{"formula": "HfPd₅Al", "sg": "P4/mmm, #123", "xc": "PBEsol", "DOS within ~0.4 eV of E_F [states/eV per atom]": 0.209}
{"formula": "Ta₃Ti₂VC₆", "sg": "P-1, #2", "xc": "r²SCAN+SOC", "DOS within ~0.4 eV of E_F [states/eV per atom]": 0.344}
{"formula": "Ni₃Ag₃Sn₂", "sg": "Pmm2, #25", "case": "neutral vacant tin site (site 2 of 2), 32 atoms per supercell", "xc": "PBEsol", "DOS within ~0.4 eV of E_F [states/eV per atom]": 0.660}
{"formula": "1T-niobium(IV) sulfide", "xc": "LDA", "DOS within ~0.4 eV of E_F [states/eV per atom]": 0.483}
{"formula": "Zr₂V₃Cr", "sg": "R-3m, #166", "case": "niobium substituting for vanadium, on 1 of 12 sublattice sites", "xc": "HSE06", "DOS within ~0.4 eV of E_F [states/eV per atom]": 0.804}
{"formula": "FeSi", "sg": "Pm-3m", "xc": "rMS-RPBEl", "DOS within ~0.4 eV of E_F [states/eV per atom]": 0.435}
{"formula": "ScZr₄N", "sg": "P-1, #2", "case": "neutral vacant nitrogen site, 36 atoms per supercell", "xc": "HSE12s", "DOS within ~0.4 eV of E_F [states/eV per atom]": 0.713}
{"formula": "TiCu₂Al", "sg": "P2/m, #10", "case": "neutral vacant titanium site, 36 atoms per supercell", "xc": "r²SCAN+rVV10", "DOS within ~0.4 eV of E_F [states/eV per atom]": 0.702}